HfTiO4 (Pc) (-2.4% biaxial strain in the (001) plane) was studied in DFT (PBEsol) (remark: without LO-TO splitting), where its ω_max(Γ) equals 799 cm^-1.
Within AM05, AlInO3 (R3c) (+1.6% biaxial strain in the (0001) plane, other dimensions held) is found to have an electron effective mass of 0.27 m_e.